pristine TiN(100), bis(N,N'-diisopropylacetamidinato)manganese adsorbed on a full inhibitor layer of aniline (bound by aniline → C6H6N* + ½ H2; 4.5 per nm²), less one molecule per cell,, at a gas pressure of 10 Pa, in a 1.78 nm² simulation cell; transition-state theory on rev-vdW-DF2//r2SCAN+rVV10 (remark: not checked against measurements; with estimated vibrations); common logarithm of the fraction of sites occupied by the intact molecule at equilibrium at 250 °C, disregarding reactions: -10.2